## melt-quenched amorphous Hf0.6Al0.15Zr0.13Y0.12Ox
r2SCAN with HSE06's shift results
remark: a learned potential made the glass
calculated optical gap E_opt from Tauc extrapolation: 5.339 eV
n (λ = 633 nm): 2.056

## melt-quenched amorphous LaYAlOx (La:Y:Al = 75:13:12)
r2SCAN with HSE06's shift results
remark: a learned potential made the glass
calculated optical gap E_opt from Tauc extrapolation: 5.053 eV
n (λ = 633 nm): 2.024

## melt-quenched amorphous Ta0.72Si0.28Ox
r2SCAN with HSE06's shift results
remark: a learned potential made the glass
calculated optical gap E_opt from Tauc extrapolation: 4.941 eV
n (λ = 633 nm): 1.914

## melt-quenched amorphous Al0.61Hf0.18Si0.14Zr0.07Ox
r2SCAN with HSE06's shift results
remark: a learned potential made the glass
calculated optical gap E_opt from Tauc extrapolation: 5.779 eV
n (λ = 633 nm): 1.792